Calculated properties

| Crystal | Space group | System | Functional | Result | experiment |
|---|---|---|---|---|---|
| Co9O8Cl2 | P-4m2, no. 115 | - | r2SCAN | crystallographic density Dx 4.85 g/cm³; energy relative to competing phases 90 meV per atom; cohesive energy Ec 4.65 eV atom⁻¹ | - |
| Fe3Ti2Si | P63/mmc, no. 194 | spin-paired calculation | r2SCAN | crystallographic density Dx 6.62 g/cm³; cohesive energy Ec 4.88 eV atom⁻¹; DOS at the Fermi level 1.61 per eV per atom | - |
| CdCr2TiO6 | R3 | - | r²SCAN+U | crystallographic density Dx 5.65 g/cm³; energy relative to competing phases 57 meV per atom | - |
| ZrKTe2 | R3m, no. 160 | - | r²SCAN+rVV10 | crystallographic density Dx 5.20 g/cm³; cohesive energy Ec 4.15 eV atom⁻¹ | - |
| K2MnCl4 | Cmce | - | r²SCAN+U+rVV10 | crystallographic density Dx 2.38 g/cm³; energy relative to competing phases 18 meV per atom | - |
| K2NiF5 | P4/mmm | - | r2SCAN | crystallographic density Dx 3.00 g/cm³; energy relative to competing phases -7 meV per atom; cohesive energy Ec 3.95 eV atom⁻¹ | - |
| ZnLi7Si | P3m1, no. 156 | - | PBE | crystallographic density Dx 1.67 g/cm³; energy relative to competing phases 15 meV per atom; cohesive energy Ec 2.04 eV atom⁻¹; DOS at the Fermi level 0.39 per eV per atom | - |
| UZr2TaC4 | R3m | - | r2SCAN | crystallographic density Dx 10.33 g/cm³; energy relative to competing phases 31 meV per atom; cohesive energy Ec 7.68 eV atom⁻¹; DOS at the Fermi level 0.43 per eV per atom | - |
| MoNbF8 | Cmmm, no. 65 | - | r²SCAN+U | crystallographic density Dx 4.42 g/cm³; energy relative to competing phases 130 meV per atom | - |
| Ni3GeTe2 | P63/mmc, no. 194 | - | r2SCAN | crystallographic density Dx 7.43 g/cm³; energy relative to competing phases -7 meV per atom; cohesive energy Ec 3.98 eV atom⁻¹; DOS at the Fermi level 0.54 per eV per atom | density 7.89 g/cm³ (hexagonal, X-ray density) |
| ZrSc3Si4 | Pmm2, no. 25 | - | r2SCAN | crystallographic density Dx 3.91 g/cm³; energy relative to competing phases 11 meV per atom; cohesive energy Ec 5.44 eV atom⁻¹; DOS at the Fermi level 0.50 per eV per atom | - |
| WCo2Ir4Ga | P4/mmm | no spin | r2SCAN | crystallographic density Dx 17.76 g/cm³; cohesive energy Ec 6.29 eV atom⁻¹; DOS at the Fermi level 0.585 per eV per atom | - |
| NaCl2 | C2/m | - | r2SCAN | crystallographic density Dx 2.07 g/cm³; cohesive energy Ec 2.61 eV atom⁻¹ | - |
| NaFeF4 | Fdd2 | - | r²SCAN+U | crystallographic density Dx 3.46 g/cm³ | NaFeF4 (NaNbO2F2 type, P21/c): density 3.28 g/cm³ (single crystal, measured density) |
| Al3TlTe5 | P21, no. 4 | - | r2SCAN | crystallographic density Dx 4.90 g/cm³; energy relative to competing phases 39 meV per atom; cohesive energy Ec 3.22 eV atom⁻¹ | - |
| fergusonite NbLuO4 | - | - | PBE | crystallographic density Dx 7.53 g/cm³; energy relative to competing phases -80 meV per atom; cohesive energy Ec 7.06 eV atom⁻¹ | - |
| Ag3SbS4 | I-42m, no. 121 | - | r2SCAN | crystallographic density Dx 4.91 g/cm³; energy relative to competing phases 14 meV per atom; cohesive energy Ec 3.05 eV atom⁻¹ | - |
| Mn2SbN3 | Amm2, no. 38 | - | PBE | crystallographic density Dx 5.97 g/cm³; energy relative to competing phases 310 meV per atom; cohesive energy Ec 4.28 eV atom⁻¹; DOS at the Fermi level 0.39 per eV per atom | - |
| Mo3Al2Li5O10 | Cmc21, no. 36 | - | r²SCAN+U | crystallographic density Dx 4.82 g/cm³; energy relative to competing phases 52 meV per atom | - |
| CuTcKH9 | Amm2, no. 38 | - | r2SCAN | crystallographic density Dx 2.70 g/cm³; energy relative to competing phases 32 meV per atom; cohesive energy Ec 2.78 eV atom⁻¹ | - |
| La2SnO2S3 | Cmc21 | - | r2SCAN | crystallographic density Dx 5.24 g/cm³; energy relative to competing phases -26 meV per atom; cohesive energy Ec 5.58 eV atom⁻¹ | La2SnO2S3 (orthorhombic): density 5.37 g/cm³ (single crystal, calculated from lattice parameters) |
| CoNi4O8 | C2/m, no. 12 | - | r²SCAN+U | crystallographic density Dx 5.23 g/cm³; energy relative to competing phases 65 meV per atom | - |
| V2RuO6 | P21/c, no. 14 | - | r2SCAN | crystallographic density Dx 5.53 g/cm³; energy relative to competing phases -7 meV per atom; cohesive energy Ec 5.79 eV atom⁻¹; DOS at the Fermi level 0.21 per eV per atom | - |
| InSc2KS4 | R-3m, no. 166 | - | r²SCAN+rVV10 | crystallographic density Dx 3.43 g/cm³; cohesive energy Ec 4.82 eV atom⁻¹ | - |
| MgSrGe | Pnma, no. 62 | - | PBE | crystallographic density Dx 3.90 g/cm³; energy relative to competing phases 7 meV per atom; cohesive energy Ec 2.82 eV atom⁻¹; DOS at the Fermi level 0.02 per eV per atom | - |
| Mn5O8 | C2/m, no. 12 | - | r²SCAN+U | crystallographic density Dx 4.86 g/cm³ | density 4.85 g/cm³ (monoclinic, 293 K) |
| Pd2LiSi | Fm-3m, no. 225 | - | r2SCAN | crystallographic density Dx 8.00 g/cm³; cohesive energy Ec 4.29 eV atom⁻¹; DOS at the Fermi level 0.38 per eV per atom | - |
| VIn4F7 | Cm, no. 8 | - | r²SCAN+U | crystallographic density Dx 4.66 g/cm³; energy relative to competing phases 69 meV per atom | - |
| Fe3Cr2Ge2 | R3m, no. 160 | - | r2SCAN | crystallographic density Dx 7.41 g/cm³; energy relative to competing phases 83 meV per atom; cohesive energy Ec 4.07 eV atom⁻¹; DOS at the Fermi level 0.32 per eV per atom | - |
| Tl3AgSe2 | P21/c | - | r²SCAN+rVV10 | crystallographic density Dx 8.88 g/cm³; energy relative to competing phases 30 meV per atom; cohesive energy Ec 2.94 eV atom⁻¹ | - |
| RbNaO2 | P63/mmc | - | r2SCAN | crystallographic density Dx 3.48 g/cm³; energy relative to competing phases 15 meV per atom; cohesive energy Ec 3.02 eV atom⁻¹ | - |
| ReF5 | I4/m, no. 87 | - | r²SCAN+rVV10 | crystallographic density Dx 6.02 g/cm³; energy relative to competing phases -4 meV per atom; cohesive energy Ec 4.37 eV atom⁻¹ | - |